Calculations on one impact of a neutral 50 eV Ar atom on Cl-covered monoclinic HfO2(-111) with 2.3 terminal (on-top) and 6.9 bridging Cl per nm² (incident along the normal, aimed at a point 0.1 Å from the highest Hf atom, on a line that passes 0.10 Å from Hf at the top and 1.27 Å from O 1.5 Å below the top, slab at 0 K) with r2SCAN molecular dynamics (remark: not checked against measurements; one trajectory, not a mean) yield a kinetic energy of the reflected Ar of 20.12 eV, a share of its energy that the reflected Ar keeps of 40.2 %, an exit angle of the reflected Ar (from the normal) of 15 degrees and a scattering angle of the reflected Ar (from its incident direction) of 165 degrees.